c-BN, Cu incorporated on the B sublattice, charge -1, spin 1/2, about Cs symmetry, nucleus: B with 4 N at 1.51 to 1.59 Å, 2.57 Å from the atom with the most spin, mean of 2 alike by r²SCAN on HSE06 geometries → ¹¹B nuclear quadrupole coupling eQV_zz/h -0.58 MHz, net spin within the atom's Voronoi cell 0.002 electrons